{"compound": "amorphous SiO2 with 4.1 OH/nm²", "system": "MoCl5 adsorbed on a full inhibitor layer of (dimethylamino)dimethyl(octyl)silane (bound by SiMe2(nOct)(NMe2) + H* → SiC10H23* + C2H7N; 2.8 per nm²), surface cell area 1.45 nm²", "method": "transition-state theory on r2SCAN+rVV10", "remark": "not checked against measurements; one patch of a glass that a learned potential made; the slab has a lower form; with estimated vibrations", "Arrhenius E_des for intact molecular desorption at 400 °C [eV]": 0.69, "log10 of the pre-exponential factor for molecular desorption in s⁻¹ at 400 °C": 16.5, "log10[k_des,mol (s⁻¹)] at 250 °C": 9.9, "log10[k_des,mol (s⁻¹)] at 400 °C": 11.4, "log10[k_des,mol (s⁻¹)] at 550 °C": 12.3}
{"compound": "bare TiN(100)", "system": "H2O adsorbed on a full inhibitor layer of trimethoxy(propyl)silane (bound by Si(nPr)(OMe)3 → SiC5H13O2* + CH3O*; 1.7 per nm²), 1.78 nm² cell", "method": "transition-state theory on r2SCAN+rVV10", "remark": "this method missed its lab check on layers' densities and losses", "Arrhenius E_des for intact molecular desorption at 250 °C [eV]": 0.61, "log10 of the pre-exponential factor for molecular desorption in s⁻¹ at 250 °C": 16.8, "log10[k_des,mol (s⁻¹)] at 150 °C": 9.5, "log10[k_des,mol (s⁻¹)] at 250 °C": 10.9, "log10[k_des,mol (s⁻¹)] at 350 °C": 11.9, "log10[k_des,mol (s⁻¹)] at 450 °C": 12.5}
{"compound": "amorphous HfO2 with 6.7 OH/nm²", "system": "HfCl4 adsorbed on a full inhibitor layer of aniline (bound by aniline + OH* → C6H6N* + H2O; 4.2 per nm²), less one molecule per cell,, surface cell area 1.19 nm²", "method": "transition-state theory on rev-vdW-DF2//r2SCAN+rVV10", "remark": "not checked against measurements; it binds more strongly between the inhibitors; one patch of a glass that a learned potential made; rates may be too high at low temperature; with estimated vibrations", "Arrhenius E_des for intact molecular desorption at 250 °C [eV]": 0.56, "log10[k_des,mol (s⁻¹)] at 150 °C": 11.6, "log10[k_des,mol (s⁻¹)] at 250 °C": 12.8}
{"compound": "clean (0001) facet of Ru", "system": "tris(acetylacetonato)ruthenium adsorbed on a full inhibitor layer of aniline (bound by aniline → C6H6N* + ½ H2; 1.9 per nm²), less one molecule per cell,, surface cell area 1.57 nm²", "method": "transition-state theory on optB88-vdW//r2SCAN+rVV10", "remark": "not checked against measurements; with estimated vibrations", "Arrhenius E_des for intact molecular desorption at 250 °C [eV]": 2.90, "log10[k_des,mol (s⁻¹)] at 150 °C": -10.5, "log10[k_des,mol (s⁻¹)] at 250 °C": -3.9, "log10[k_des,mol (s⁻¹)] at 350 °C": 0.6}
{"compound": "clean (110) facet of Ta", "system": "HfCl4 adsorbed on a full inhibitor layer of aniline (bound by aniline → C6H6N* + ½ H2; 2.4 per nm²), surface cell area 1.23 nm²", "method": "transition-state theory on optB88-vdW//r2SCAN+rVV10", "remark": "not checked against measurements; with estimated vibrations", "Arrhenius E_des for intact molecular desorption at 250 °C [eV]": 0.85, "log10[k_des,mol (s⁻¹)] at 150 °C": 7.8, "log10[k_des,mol (s⁻¹)] at 250 °C": 9.7, "log10[k_des,mol (s⁻¹)] at 350 °C": 11.1}
{"compound": "clean (110) facet of W", "system": "Mo(C6H6)2 adsorbed on a full inhibitor layer of butanethiol (bound by BuSH → C4H9S* + ½ H2; 6.1 per nm²), surface cell area 1.48 nm²", "method": "transition-state theory on r2SCAN+rVV10", "remark": "not checked against measurements; a structure isn't fully relaxed; with estimated vibrations", "Arrhenius E_des for intact molecular desorption at 250 °C [eV]": 0.38, "log10 of the pre-exponential factor for molecular desorption in s⁻¹ at 250 °C": 16.4, "log10[k_des,mol (s⁻¹)] at 150 °C": 11.8, "log10[k_des,mol (s⁻¹)] at 250 °C": 12.7}
{"compound": "hydroxylated m-ZrO2(-111) surface (4.5 bridging OH/nm²)", "system": "MoO2Cl2 adsorbed on a full inhibitor layer of butanethiol (bound by BuSH + OH* → C4H9S* + H2O; 3.0 per nm²), surface cell area 1.33 nm²", "method": "transition-state theory on HSE06-D3(BJ)//r2SCAN+rVV10", "remark": "not checked against measurements; with estimated vibrations", "Arrhenius E_des for intact molecular desorption at 400 °C [eV]": 2.26, "log10[k_des,mol (s⁻¹)] at 250 °C": -3.2, "log10[k_des,mol (s⁻¹)] at 400 °C": 1.7, "log10[k_des,mol (s⁻¹)] at 550 °C": 4.8}
{"compound": "beta-Si3N4 (0001) with 6.0 OH and 6.0 NH groups per nm²", "system": "trimethoxy(propyl)silane adsorbed, surface cell area 1.50 nm²", "method": "transition-state theory on HSE06-D3(BJ)//r2SCAN+rVV10", "remark": "not checked against measurements; the slab has a lower form", "Arrhenius E_des for intact molecular desorption at 250 °C [eV]": 0.94, "log10[k_des,mol (s⁻¹)] at 150 °C": 8.2, "log10[k_des,mol (s⁻¹)] at 250 °C": 10.4, "log10[k_des,mol (s⁻¹)] at 350 °C": 11.8, "log10[k_des,mol (s⁻¹)] at 450 °C": 12.8}
{"compound": "clean (110) facet of Mo", "system": "AlCl3 adsorbed, surface cell area 1.12 nm²", "method": "transition-state theory on r2SCAN+rVV10", "Arrhenius E_des for intact molecular desorption at 250 °C [eV]": 2.79, "log10 of the pre-exponential factor for molecular desorption in s⁻¹ at 250 °C": 16.3, "log10[k_des,mol (s⁻¹)] at 150 °C": -16.9, "log10[k_des,mol (s⁻¹)] at 250 °C": -10.5, "log10[k_des,mol (s⁻¹)] at 350 °C": -6.3, "log10[k_des,mol (s⁻¹)] at 450 °C": -3.2}
{"compound": "amorphous WO3 with an OH density of 4.1 nm⁻², as a model of native W oxide", "system": "MoO2Cl2 adsorbed on a full inhibitor layer of trimethoxy(propyl)silane (bound by Si(nPr)(OMe)3 + H* → SiC5H13O2* + CH4O; 2.0 per nm²), less one molecule per cell,, surface cell area 1.46 nm²", "method": "transition-state theory on r2SCAN+rVV10", "remark": "not checked against measurements; one patch of a glass that a learned potential made; with estimated vibrations", "Arrhenius E_des for intact molecular desorption at 400 °C [eV]": 0.86, "log10 of the pre-exponential factor for molecular desorption in s⁻¹ at 400 °C": 17.9, "log10[k_des,mol (s⁻¹)] at 250 °C": 9.6, "log10[k_des,mol (s⁻¹)] at 400 °C": 11.4, "log10[k_des,mol (s⁻¹)] at 550 °C": 12.6}
{"compound": "bare Cu(111)", "system": "bis(acetylacetonato)dicarbonylruthenium adsorbed on a full inhibitor layer of butanethiol (bound by BuSH → C4H9S* + ½ H2; 6.1 per nm²), less one molecule per cell,, 1.48 nm² cell", "method": "transition-state theory on r2SCAN+rVV10", "remark": "not checked against measurements; with estimated vibrations", "Arrhenius E_des for intact molecular desorption at 250 °C [eV]": 0.80, "log10 of the pre-exponential factor for molecular desorption in s⁻¹ at 250 °C": 18.7, "log10[k_des,mol (s⁻¹)] at 150 °C": 9.2, "log10[k_des,mol (s⁻¹)] at 250 °C": 11.0, "log10[k_des,mol (s⁻¹)] at 350 °C": 12.2}
{"compound": "disordered RuO2 layer on Ru(0001), with 3.8 OH per nm² (a model of ruthenium's native oxide)", "system": "bis(ethylcyclopentadienyl)ruthenium adsorbed on a full inhibitor layer of aniline (bound by aniline + OH* → C6H6N* + H2O; 3.8 per nm²), less one molecule per cell,, 1.57 nm² cell", "method": "transition-state theory on rev-vdW-DF2//r2SCAN+rVV10", "remark": "not checked against measurements; its electronic state is in doubt; one patch of a glass that a learned potential made; with estimated vibrations", "Arrhenius E_des for intact molecular desorption at 250 °C [eV]": 1.00, "log10[k_des,mol (s⁻¹)] at 150 °C": 6.3, "log10[k_des,mol (s⁻¹)] at 250 °C": 8.6, "log10[k_des,mol (s⁻¹)] at 350 °C": 10.1}
{"compound": "hydrogen-terminated silicon (110) surface with one H atom on each topmost Si", "system": "tetrakis(ethylmethylamido)hafnium adsorbed, surface cell area 1.25 nm²", "method": "transition-state theory on HSE06-D3(BJ)//r2SCAN+rVV10", "remark": "not checked against measurements; crowded by its periodic images", "Arrhenius E_des for intact molecular desorption at 250 °C [eV]": 0.79, "log10[k_des,mol (s⁻¹)] at 150 °C": 9.4, "log10[k_des,mol (s⁻¹)] at 250 °C": 11.3, "log10[k_des,mol (s⁻¹)] at 350 °C": 12.5}
{"compound": "clean CoSi2(111) whose top three atomic planes are Si, Co and Si, in that order", "system": "tricarbonyl(trimethylenemethane)ruthenium adsorbed on a full inhibitor layer of aniline (bound by aniline → C6H6N* + H*; 3.6 per nm²), surface cell area 1.10 nm²", "method": "transition-state theory on r2SCAN+rVV10", "remark": "not checked against measurements; with estimated vibrations", "Arrhenius E_des for intact molecular desorption at 250 °C [eV]": 0.52, "log10 of the pre-exponential factor for molecular desorption in s⁻¹ at 250 °C": 17.6, "log10[k_des,mol (s⁻¹)] at 150 °C": 11.4, "log10[k_des,mol (s⁻¹)] at 250 °C": 12.6}
{"compound": "a-MoO3 surface (4.1 OH nm⁻²) representing the native oxide of molybdenum", "system": "bis(ethylbenzene)molybdenum adsorbed, surface cell area 1.46 nm²", "method": "transition-state theory on optB88-vdW//r2SCAN+rVV10", "remark": "not checked against measurements; one patch of a glass that a learned potential made", "Arrhenius E_des for intact molecular desorption at 250 °C [eV]": 2.60, "log10[k_des,mol (s⁻¹)] at 150 °C": -12.1, "log10[k_des,mol (s⁻¹)] at 250 °C": -6.2, "log10[k_des,mol (s⁻¹)] at 350 °C": -2.2, "log10[k_des,mol (s⁻¹)] at 450 °C": 0.7}